r2SCAN+rVV10//rev-vdW-DF2 gives hfac ligand transfer from BHOC(CF3)(CHC(CF3)(O))* to the Ru(0001) surface to give BH* (hfac: hexafluoroacetylacetonate) (remark: not checked against measurements) a reaction energy for separately adsorbed reactants and products of 0.51 eV.
rev-vdW-DF2 predicts that C2H5* dissociation to C2H4* + H* at the (111) surface of molybdenum (remark: not checked against measurements) has a reaction energy for separately adsorbed reactants and products of -0.38 eV.